Computed values

Compound	System	Theory	Remark	Lower limit of log10 of the uptake rate on Cu(111) over that on SiOCH (350 °C)	Upper limit of log10 of the uptake rate on Cu(111) over that on SiOCH (350 °C)
bare Cu(111) vs. methylated amorphous SiO2 standing in for SiOCH, σ(Si-CH3) = 2.8 nm⁻², σ(OH) = 1.4 nm⁻²	initial uptake of (1,3-cyclohexadiene)(methylcyclopentadienyl)iridium with no inhibitor, at 10 Pa precursor	transition-state theory on optB88-vdW//r2SCAN+rVV10 (no better than guessing on published processes)	r2SCAN+rVV10 missed its lab check on sticking probabilities; first steps on ideal surfaces, not a film's selectivity; one patch of a glass that a learned potential made; the limits are for a further step that takes 1 s or no time; the slab may have a lower form; this approach missed its lab check on selectivity	1.7	3.5